First-principles data

Al2MgO4 spinel in Fd-3m, substitutional Ti on the Al site by HSE06 => shortest Ti–O separation, defect charge +1 1.94 angstrom, off-centre displacement of the Ti atom at charge +1 0.00 angstrom, shortest Ti–O separation, defect charge 0 1.99 angstrom, off-centre displacement of the Ti atom at charge 0 0.00 angstrom, shortest Ti–O separation, defect charge -1 2.11 angstrom, off-centre displacement of the Ti atom at charge -1 0.00 angstrom